Computed values

1. O-vacancy–N complex near the interface of La-doped HfO2/SiO2 on Si(001), 0.2 Å into a-HfO2 from interface 2 (first SiO2-HfO2 interface): HISS (remark: one site in one model; shallow levels aren't counted) stable defect charge at E_F − E_V = 0, with E_V that of Si 0.00 e, q at E_F = E_CBM of Si -1 e